| compound | case | theory | remark | result |
|---|---|---|---|---|
| an O vacancy with added N near the interface of amorphous HfO2 on amorphous InGa3Zn2O8 | 0.2 Å into the amorphous HfO2 from interface 1 | TASK | one site in one model; the glass itself may hold the carrier; includes a wider rearrangement of the stack; the same calculation in HSE06 missed its lab check | defect level (+4/+3) above E$_V$ of a-InGa$_3$Zn$_2$O$_8$ 0.72 eV |
| C on O's site with added H near the interface of amorphous Al2O3 on amorphous InGa3Zn2O8 | 1.8 Å into the amorphous InGa3Zn2O8 from interface 1 | r2SCAN meta-GGA | one site in one model; a metastable level in HSE06; the glass itself may hold the carrier; includes a wider rearrangement of the stack; its depth differs with its charge; the same calculation in HSE06 missed its lab check | defect level (+2/+1) above E$_V$ of a-InGa$_3$Zn$_2$O$_8$ 1.04 eV |